Σ33 (714)[11-2] symmetric tilt grain boundary in CsCl-type NiAl | r²SCAN (remark: not checked against measurements) | ideal work of separation: 3.04 J/m²
Σ5 (210) twin boundary in B20 CoSi | RPBE (remark: not checked against measurements) | ideal work of separation: 2.78 J/m²
Σ3(55-7)/(-1-13)[1-10] asymmetric tilt GB in diamond cubic C | PBEsol (remark: not checked against measurements; a lower structure may exist; may depend on the cell's size) | ideal work of separation: 8.74 J/m²
Σ3 (110) twist grain boundary in fcc Cu | RPBE (remark: not checked against measurements; a lower structure may exist; the cut leaves faces that lie above the crystal's plain ones) | ideal work of separation: 2.16 J/m²
Sigma-3 (331)/(5 5 11)[1-10] asymmetric tilt grain boundary in face-centered cubic Rh | r²SCAN (remark: not checked against measurements) | ideal work of separation: 4.56 J/m²
Σ49 (853)[-111] symmetric tilt grain boundary in bcc W | PBEsol (remark: not checked against measurements) | ideal work of separation: 5.31 J/m²
CsCl-type IrAl(110)/7.9 Cl atoms per nm²/CsCl-type IrAl(110) junction, bottom layer named first, in-plane close-packed directions parallel | r²SCAN (remark: this method missed its lab check; an idealized interface) | work of separation at the weakest cut: 0.29 J/m²
Σ5 (430)/(100)[001] asymmetric tilt grain boundary in CsCl-type RuAl | r²SCAN (remark: not checked against measurements; may depend on the cell's size) | ideal work of separation: 3.55 J/m²
Σ11 (441)/(-2-25)[1-10] asymmetric tilt grain boundary in bcc Mo | r²SCAN (remark: not checked against measurements) | ideal work of separation: 4.30 J/m²
Σ3 (110)/(114)[1-10] asymmetric tilt grain boundary in fluorite NiSi2 | PBEsol (remark: not checked against measurements; the cut leaves faces that lie above the crystal's plain ones) | ideal work of separation: 2.40 J/m²
Σ21 (111) twist grain boundary in diamond-cubic Ge | HSE06 (remark: not checked against measurements) | ideal work of separation: 1.98 J/m²
(-212) twin boundary in m-HfO₂ | PBEsol (remark: not checked against measurements; the cut leaves faces that lie above the crystal's plain ones; may depend on the cell's size) | ideal work of separation: 1.85 J/m²
Σ17[001](530) symmetric tilt GB in BCC Nb | r²SCAN (remark: not checked against measurements; may depend on the cell's size) | ideal work of separation: 3.67 J/m²
the Σ5 (210)[001] symmetric tilt grain boundary in fcc Ag | RPBE (remark: not checked against measurements) | ideal work of separation: 0.93 J/m²
[1-210] symmetric tilt grain boundary with (30-31) boundary plane in hcp Zr | PBEsol (remark: not checked against measurements; a lower structure may exist; the work of separation may be too high; may not be converged; may depend on the cell's size) | ideal work of separation: 3.31 J/m²
Σ17 (530)[001] symmetric tilt boundary of a rock-salt MgO bicrystal | r²SCAN (remark: not checked against measurements; a lower structure may exist) | ideal work of separation: 1.43 J/m²
the C40 TaSi2(0001) / 3.4 O atoms per nm² / C40 TaSi2(0001) junction, listed from the bottom up, close-packed rows parallel | PBEsol (remark: the same calculation in r2SCAN missed its lab check; an idealized interface; the parted faces rebuild) | work of separation at the weakest cut: 3.42 J/m²
(021) twin boundary in m-ZrO₂ | r²SCAN (remark: not checked against measurements; a lower structure may exist; may depend on the cell's size) | ideal work of separation: 2.27 J/m²
hcp Ru(0001) / 7.1 Cl atoms per nm² / fcc Rh(111) junction, layers bottom-up, max. strain 0.3%, close-packed directions parallel | PBEsol (remark: the same calculation in r2SCAN missed its lab check; an idealized interface) | work of separation at the weakest cut: 1.59 J/m²
(30-34) twin boundary of WC-structured TaN | PBEsol (remark: not checked against measurements; a lower structure may exist; the cut leaves faces that lie above the crystal's plain ones) | ideal work of separation: 4.93 J/m²
the Σ5 (001) twist grain boundary in C11b WSi2 | r²SCAN (remark: not checked against measurements; a lower structure may exist; the cut leaves faces that lie above the crystal's plain ones) | ideal work of separation: 3.30 J/m²
Σ13 (431)[-111] symmetric tilt grain boundary in fluorite CoSi2 | RPBE (remark: not checked against measurements; may include another fault beside the boundary; a lower structure may exist) | ideal work of separation: 2.28 J/m²
Σ7 (21-30)[0001] symmetric tilt grain boundary in hcp Ti | PBEsol (remark: not checked against measurements; a lower structure may exist; the work of separation may be too high; may not be converged; may depend on the cell's size; the boundary is a wide layer) | ideal work of separation: 3.96 J/m²
Σ5 (001) twist grain boundary in bcc Ta | PBEsol (remark: not checked against measurements; the cut leaves faces that lie above the crystal's plain ones) | ideal work of separation: 4.89 J/m²